Simulation summary

the aqueous cleavage of the Si-H bond of SiH-H on an edge of a ten-atom cage cut from silicon and capped with H, as on a (100) face (a cluster model of silicon) by water (helped by NH3) (extra explicit waters: 3, etchant: 1 M, mechanism: associative) was studied in LC-ωPBE-D3(BJ)/SMD//B3LYP-D4 (remark: this method missed its lab check; the change with temperature is unreliable), where its log10 of the Eyring rate per bond in s⁻¹ (80 °C, 1 mol/L of etchant) equals -2.2. Within r²SCAN, Cl substituting for Se neighboring P substituting for Se in 2H-WSe2 in P63/mmc (2H polytype, at the measured lattice, charge 0, C3v symmetry, local vibrational mode: the 2nd highest of 2, 2-fold degenerate) is found to have a share of the mode's kinetic energy (on the defect's P) of 0.87, a share of the mode's kinetic energy (on a W 2.43 Å from the defect's P, the highest in share of 3 such) of 0.04, a share of the mode's kinetic energy (on a W 2.43 Å from the defect's P, the 2nd highest in share of 3 such) of 0.04 and a share of the mode's kinetic energy (on a W 2.43 Å from the defect's P, the 3rd highest in share of 3 such) of 0.03. the gas-phase abstraction Al(CH3CH(CH3)O)(CH3)2 + Br → Al(CH3CH(CH3)O)(CH2)(CH3) + HBr was studied in ωB97X-D3(BJ), where its activation entropy at 298 K and 1 bar (from separated reactants, doublet path) equals -122.2 J/(mol K) and its zero-point contribution to the activation enthalpy (from separated reactants, doublet path) equals -15.1 kJ/mol. Within rev-vdW-DF2 on r²SCAN+rVV10 geometries, the reaction Ge-Se + H2O → Ge-OH + H-Se of one molecule with one Ge-Se bond in vitreous GeSe2 (single typical site: bond length 2.36 Å, Ge under attack with 4 Se neighbors, departing Se with 2 Ge neighbors and a bond angle of 95°) (remark: barely checked against measurements; a learned potential made the glass; probably about 0.2 eV too low, to judge by coupled cluster on molecules; a higher saddle may lie on the way) is found to have a transition-state energy (relative to the free gas and the empty glass) of 0.70 eV and an activation barrier (from the molecule's lowest state beside the bond) of 1.09 eV. Within harmonic transition-state theory on optB88-vdW//rev-vdW-DF2, the reaction Hf(CH3)2Cp2* + H* → Hf(CH3)2(Cp)* + CpH* on Hf/N-terminated HfN(100) (remark: the same calculation in rev-vdW-DF2 missed its lab check on barriers; the saddle is only one stage's, and another may be higher; DFT didn't follow the whole path) is found to have a log10 of the backward rate constant in s⁻¹ (300 °C, per site at unit coverages) of -9.2. Within TASK, an N vacancy with added H near the interface of pseudomorphic Al0.25Ga0.75N on GaN(0001) (1.6 Å into the Al0.25Ga0.75N from interface 2, the N face, (000-1), of GaN against Al0.25Ga0.75N) (remark: one site in one model; a metastable level in HSE06; the same calculation in HSE06 missed its lab check) is found to have a transition level above valence band of GaN (+1/0) of 1.56 eV. Within LAK on r²SCAN geometries, a Zn atom (bonded to 3 O; to 4 O without the defect; 2.36 Å from the defect) at an O vacancy (charge 0; the missing O was bonded to 3 Ga and 1 Zn; nearest metals Ga at 1.6 Å, Ga at 1.7 Å, Ga at 2.1 Å, Zn at 2.4 Å and Ga at 3.1 Å) in amorphous Ga-Zn oxide (Ga:Zn = 1:2) (remark: such values missed their lab check; a learned potential made the glass) is found to have a quadrupole coupling C_Q of ⁶⁷Zn of 49.4 MHz. SiHCl3 on Ni/Si-terminated NiSi(111) with 7.8 preadsorbed Ni atoms/nm² (slab cell with a surface area of 1.16 nm²) was studied in rev-vdW-DF2 (remark: an adsorbed state may be short-lived; it may split as it lands), where its shortest bond from adsorbate Cl to surface Ni equals 2.37 Å, its shortest bond from adsorbate Si to surface Ni equals 2.14 Å, its shortest bond from adsorbate H to surface Ni equals 1.56 Å, its longest Cl-Si bond length within the adsorbate equals 2.21 Å and its Si-H bond length within the adsorbate equals 1.81 Å. Within PBEsol at r²SCAN's lattice, Ga substituting for Si neighboring S substituting for O in quartz (SiO2) in P3221 (charge +2, C1 symmetry, local vibrational mode: the only one, mainly a stretch of O-S, in a phonon gap) (remark: its lab check passed, but had no case like this; may lie within the host's longitudinal optical band) is found to have a harmonic wavenumber of 866 cm-1. Within HSE06, Mn substituting for Ga neighboring Zn substituting for Ga in wurtzite GaN (most stable geometry for each charge state) (remark: not checked against measurements) is found to have a change in formation energy at a hydrostatic volume change of -1.5% (charge +1, Fermi level at the valence band top) of 2 meV, a change in formation energy at a hydrostatic volume change of +1.5% (charge +1, Fermi level at the valence band top) of -5 meV, a change in formation energy at -2% biaxial strain in the (001) plane (charge +1, Fermi level at the valence band top) of 52 meV, a change in formation energy at +2% biaxial strain in the (001) plane (charge +1, Fermi level at the valence band top) of 38 meV, a change in formation energy at -1% strain under uniaxial stress along [100] in the most favourable orientation (charge +1, Fermi level at the valence band top) of 47 meV and a change in formation energy at +1% strain under uniaxial stress along [100] in the most favourable orientation (charge +1, Fermi level at the valence band top) of 21 meV. Within harmonic transition-state theory on optB88-vdW//rev-vdW-DF2, splitting of chemisorbed Al(C2H5)F into adsorbed Al(C2H5) and a fluorine adatom on Al-terminated NiAl(100) (remark: the same calculation in rev-vdW-DF2 missed its lab check on barriers) is found to have a log10 of the forward rate constant in s⁻¹ (200 °C) of 9.1, a log10 of the forward rate constant in s⁻¹ (300 °C) of 9.8, a log10 of the forward rate constant in s⁻¹ (400 °C) of 10.2 and a log10 of the backward rate constant in s⁻¹ (300 °C, per site at unit coverages) of 6.0. MgCp2 adsorbed on bare InP(110) (coverage 0.68 per nm², intact) was studied in r²SCAN+rVV10 (remark: partly dissociated, with a bond stretched by over 18%), where its net Bader charge on the adsorbate equals 0.19 e and its vacuum level shift on adsorption equals -0.26 eV. SiH2I2* dissociation into SiHI2* and H* on Si-terminated Mo3Si(110) with 17.0 preadsorbed O atoms per nm² (slab cell with a surface area of 1.35 nm²) was studied in RPBE//rev-vdW-DF2 (remark: the layer has a lower arrangement that the search missed; the barrier may be too high, as the path starts above the reactants' lowest state; the saddle has no imaginary mode on a rigid slab; the surface itself rearranges; counts from the reactant's rearranged layer; the top may be too high, as its layer is in a higher form than the reactant's; the search may have missed a lower arrangement of the layer; may include a further rebuilding of the surface; any barrier to entering the layer is left out; the saddle is mainly another motion than the bond's breaking), where its energy of the transition state relative to the gas-phase reactant equals 1.15 eV. Within r²SCAN, zinc blende AlN co-doped with 12.5% Zn and 12.5% Sn on the cation sites (zero external stress, random alloy modelled by one Al36Zn6Sn6N48 SQS) (remark: not checked against measurements) is found to have an energy relative to the wurtzite phase of 0.2 meV per formula unit. C substituting for O neighboring Cl substituting for O in monoclinic ZrO2 (charge 0, spin 1/2, on the O site with 4 Zr at a mean 2.21 Å and the O site with 3 Zr at a mean 2.09 Å, about C1 symmetry, nucleus: C with 4 Zr at 2.20 to 2.31 Å and 1 Cl at 2.49 Å, part of the defect and with the most spin) was studied in r²SCAN on HSE06 geometries (remark: this charge is never the stable one), where its net spin on the atom (in its Voronoi cell) equals 0.647 electrons. Within RPBE//rev-vdW-DF2, the reaction Mo(C6H6)2* + O* → Mo(C6H6)* + cyclo[CH(O)CHCHCHCHCH]* on Mo(110) precovered with 4.6 O per nm² (slab cell with a surface area of 1.75 nm²) (remark: the path may rise further; only an estimate, as no saddle converged) is found to have an activation barrier from the separately adsorbed reactants of 1.36 eV. gaseous Hf(EtCp)(NMe2)2 (name: bis(dimethylamido)(ethylcyclopentadienyl)hafnium) was studied in G0W0@ωB97X-D3(BJ)//ωB97X-D3(BJ) (remark: not checked against measurements), where its binding energy of occupied level 25 (counted from the highest, with levels of like energy grouped) equals 26.9 eV, its binding energy of occupied level 26 (counted from the highest, with levels of like energy grouped) equals 38.8 eV and its binding energy of occupied level 27 (counted from the highest, with levels of like energy grouped) equals 39.2 eV. substitutional Mn on Si sites at the (114)[1-10] symmetric tilt grain boundary of C11b-MoSi2 (Si substitutional site, 0.7 Å off the boundary plane, 1 solute/0.81 nm²) was studied in r²SCAN (remark: not checked against measurements), where its segregation energy from a substitutional site in bulk MoSi2 (negative if bound) equals -0.54 eV. Within r²SCAN, an O atom (bonded to 3 In and 1 Ga; 2.83 Å from the defect) at an O vacancy (charge 0; the missing O was bonded to 2 Ga; nearest metals Ga at 1.7 Å, Ga at 1.7 Å, Zn at 2.7 Å, Ga at 2.9 Å and Zn at 3.1 Å) in amorphous mixed oxide of indium, gallium and zinc in the atomic proportions 1:4:1 (remark: such values missed their lab check; a learned potential made the glass) is found to have a quadrupole coupling C_Q of ¹⁷O of 2.23 MHz and a field-gradient asymmetry η of 0.18. Within rev-vdW-DF2, F/Co(0001) (ferromagnetic) (lowest-energy site at a coverage of 2.1 F/nm²) is found to have a vibrational frequency of F in the fixed host (lowest of three modes) of 127 cm⁻¹, a vibrational frequency of F in the fixed host (middle of three modes) of 136 cm⁻¹ and a vibrational frequency of F in the fixed host (highest of three modes) of 351 cm⁻¹. Within optB88-vdW//rev-vdW-DF2, the reaction 1/2 [RhCl(CO)2]2(g) + 1/10 Si2H6(g) → Rh(s) + 1/5 SiCl2(g) + 2 CO(g) + 3/5 HCl(g) (remark: this method missed its lab check, putting depositions too far uphill) is found to have a reaction free energy with each gas at 1 bar (200 °C) of 0.03 eV, a reaction free energy with each gas at 1 bar (300 °C) of -0.28 eV and a reaction free energy with each gas at 1 bar (400 °C) of -0.57 eV. Within transition-state theory on PBEsol with r²SCAN+rVV10's prefactor, a single Zn adatom at a close-packed step of Al(100) (remark: the same calculation in r2SCAN+rVV10 missed its lab check on barriers) is found to have a rate per path of descending the step by a hop (25 °C) of 4.8 s⁻¹, a rate per path of descending the step by a hop (100 °C) of 1300 s⁻¹, a rate per path of descending the step by a hop (250 °C) of 800000 s⁻¹ and a rate per path of descending the step by a hop (400 °C) of 2.8e+07 s⁻¹. Co on Zn's site in MgZn7Se8 in F-43m (an ordered alloy, on the 4b site with 4 Se neighbours at a mean 2.47 Å) was studied in HSE06, where its distance from the Co atom to its nearest neighbour, Se (charge 0) equals 2.46 Å and its displacement of the Co atom from the lattice site (charge 0) equals 0.01 Å. Co migration by the interstitial mechanism in cubic Sc2O3 in Ia-3 (path: the lowest for long-range travel, charge +1) was studied in r²SCAN (remark: not checked against measurements), where its migration barrier equals 1.51 eV and its migration volume (positive if pressure raises the barrier) equals 4.2 Å³.